1. O7 Sb2 Sr2 in Imma: DFT (r2SCAN) highest mode slope 7.6 cm-1/GPa, highest mode Gruneisen parameter 1.46, least Gruneisen parameter of modes from 50 cm-1 0.1, bulk modulus 149 GPa
2. As1 Ba1 Mg1 P1 Sr1 in Cmc2_1: r²SCAN+rVV10 highest mode slope 9.6 cm-1/GPa, highest mode Gruneisen parameter 1.36, least Gruneisen parameter of modes from 50 cm-1 0.3, bulk modulus 43 GPa